Simulation summary

amorphous InGaZnO4 (cooled at 3 K/ps), O atom (neighbours Ga at 1.81 Å (which has 4 O), In at 2.13 Å (6 O), In at 2.20 Å (5 O), In at 2.63 Å (5 O); 2.5 Å from the defect) at an O vacancy (charge 0; the missing O was bonded to 2 In and 1 Ga; nearest metals Ga at 1.5 Å, In at 1.8 Å, In at 2.4 Å, Zn at 3.2 Å and Zn at 3.2 Å)
functional: HSE06 on r²SCAN geometries
remark: such values missed their lab check; a learned potential made the glass
electric quadrupole coupling constant C_Q of the O-17 nucleus: 3.88 MHz
EFG asymmetry parameter η: 0.79

amorphous InGaZnO_x (In/Ga/Zn molar ratio 2/1/1), O atom (bonded to 3 In and 1 Ga at 1.92 to 2.47 Å), defect-free, quenched sample 7
functional: LAK on r²SCAN geometries
remark: such values missed their lab check; a learned potential made the glass
electric quadrupole coupling constant C_Q of the O-17 nucleus: -2.43 MHz

amorphous In-Zn-O with In:Zn = 1:3, O atom (neighbours Zn at 1.93 Å (which has 4 O), Zn at 1.94 Å (4 O), Zn at 1.97 Å (4 O), Zn at 1.97 Å (4 O); 2.82 Å from the defect) at an O vacancy (charge 0; the missing O was bonded to 1 In and 3 Zn; nearest metals Zn at 1.7 Å, In at 1.9 Å, Zn at 2.1 Å, Zn at 2.4 Å and Zn at 3.2 Å)
functional: HSE06 on r²SCAN geometries
remark: such values missed their lab check; a learned potential made the glass; it may ionize in a larger cell; the sign means little, as η is near 1
electric quadrupole coupling constant C_Q of the O-17 nucleus: -2.60 MHz
EFG asymmetry parameter η: 0.97

amorphous InGaZnO_x (In/Ga/Zn molar ratio 3/1/2), O atom (bonded to 2 In and 1 Ga; 2.78 Å from the defect) at an O vacancy (charge +2; the missing O was bonded to 4 In; nearest metals In at 2.0 Å, In at 2.3 Å, In at 2.4 Å, In at 2.4 Å and Ga at 3.3 Å)
functional: r2SCAN
remark: such values missed their lab check; a learned potential made the glass; includes a lasting rearrangement of the glass
electric quadrupole coupling constant C_Q of the O-17 nucleus: 5.18 MHz
EFG asymmetry parameter η: 0.36